DFT results

At the r²SCAN level, Hf3Hg2C2 in R-3m shows a ρ of 13.79 g/cm^3, a formation energy with respect to competing phases of -5 meV atom⁻¹, a cohesive energy per atom of 5.78 eV atom⁻¹ and an electronic DOS g(EF) of 0.22 per eV per atom.